Q: What does PBEsol give for Fr2NbOF5 (No. 107) (-4.5% strain along [100], no Poisson relaxation)?
A: The E_strained − E_unstrained is 3.301 meV atom⁻¹ and the σ (uniaxial, tension positive) is -1.109 GPa.

Task: estimate the r²SCAN+rVV10 result for AgHg2ScSe3S (No. 8).
Answer: enthalpy of formation -0.7 eV/atom